tetragonal PdRuLaSi2 (I-4m2), Y substituting for La (YLa), 1-in-9 replacement / PET-MAD-S 1.6 (machine-learned potential) / substitution energy E_sub -0.06 eV
stannite ZnCu2SiTe4 (I-42m), Rh substituting for Cu (RhCu), 1-in-10 replacement / r²SCAN+rVV10 (remark: doubtful) / substitution energy E_sub 1.25 eV
pyrite-type RuO2, Ni substituting for Ru (NiRu), 1-in-16 replacement / r²SCAN / substitution energy E_sub 1.00 eV
SrSiO3 (Pm-3m), Zr substituting for Sr, 1 in 8 / AM05 (remark: doubtful: it includes the strain energy of another functional's geometry) / substitution energy E_sub 4.50 eV
orthorhombic SnSr2O4 (Cmce), Cu substituting for Sn (CuSn), 1-in-4 replacement / r²SCAN+rVV10 / substitution energy E_sub 5.18 eV
cubic RhCr2 (Fd-3m), Mn substituting for Cr (MnCr), 1-in-16 replacement / PET-OMat-S (machine-learned potential) / substitution energy E_sub -0.08 eV
orthorhombic Cu3FeO6 (Cmmm), N substituting for O (NO) (4-fold site), 1-in-18 replacement / r²SCAN (remark: not the ground state; doubtful) / substitution energy E_sub 3.03 eV
IrAs3 (Im-3), Os substituting for Ir, 1 in 8 / LDA (remark: doubtful: it includes the strain energy of another functional's geometry) / substitution energy E_sub 1.27 eV
trigonal In2Au2Co (P3m1), Li substituting for Au (LiAu) (11-fold site), 1-in-12 replacement / r²SCAN (remark: doubtful: the cells may be in different spin or electronic states, so their differences needn't come from the stated change) / substitution energy E_sub -0.70 eV
La2W2O9 (P-1), Pb substituting for La (site 2 of 2), 1 in 4 / HSE06 (remark: doubtful: it includes the strain energy of another functional's geometry) / substitution energy E_sub 8.92 eV
orthorhombic Sn3Ge3Si2 (Pmm2), As substituting for Si (AsSi) (next to 2 Ge and 2 Sn), 1-in-8 replacement / MACE-MPA-0+D3(BJ) (machine-learned potential) / substitution energy E_sub -0.23 eV
orthorhombic SnZn2O4 (Cmmm), S substituting for O (SO) (3-fold site), 1-in-16 replacement / r²SCAN / substitution energy E_sub 3.05 eV